Formula  Symmetry  Theory  Energy of formation [eV per atom]
AlGa3Sb3Bi  Pmm2  DFT-PBEsol  -0.1